compound	symmetry	system	theory	result
lithium hexachlorohafnate (Li2HfCl6)	No. 148	-3% uniaxial strain along [11-20], other dimensions held	HSE06+D3	⟨dNN⟩ 2.449 Å; shortest Cl–neighbor distance in the first coordination shell 2.431 Å; longest Cl–X distance (X = first-shell neighbor) 2.548 Å
Na2RbBN2	No. 139	on the lattice of KNa2BN2	r2SCAN meta-GGA	⟨dNN⟩ 1.977 Å; mean distance d_avg of the 20 nearest atoms from the Rb site 3.225 Å
CsMgRbF4	No. 107	on the lattice of RbMgTlF4	r2SCAN meta-GGA	⟨dNN⟩ 2.234 Å; mean distance d_avg of the 9 nearest atoms from the Cs site 2.926 Å
AgNiTi2	No. 123	on the lattice of Sc2NiAg	r2SCAN meta-GGA	⟨dNN⟩ 2.775 Å; mean distance d_avg of the 13 nearest atoms from the Ti site 2.969 Å
SnBe2GeAs4	No. 82	+2% biaxial strain in the (001) plane, other dimensions held	HSE06 hybrid DFT	⟨dNN⟩ 2.357 Å; shortest Sn–neighbor distance in the first coordination shell 2.615 Å; longest Sn–X distance (X = first-shell neighbor) 2.615 Å
LiSb3O4Cl2	No. 38	+3% biaxial strain in the (100) plane, other dimensions held	HSE06 hybrid DFT	⟨dNN⟩ 2.319 Å; shortest Li–neighbor distance in the first coordination shell 2.077 Å; longest Li–X distance (X = first-shell neighbor) 2.077 Å
cubic monocalcium silicate perovskite	-	+2% uniaxial strain along [001], other dimensions held	r2SCAN meta-GGA	⟨dNN⟩ 1.941 Å; shortest Ca–neighbor distance in the first coordination shell 2.525 Å; longest Ca–X distance (X = first-shell neighbor) 2.550 Å
CuRhMo2	No. 123	on the lattice of Mo2RhPt	r2SCAN meta-GGA	⟨dNN⟩ 2.715 Å; mean distance d_avg of the 12 nearest atoms from the Cu site 2.761 Å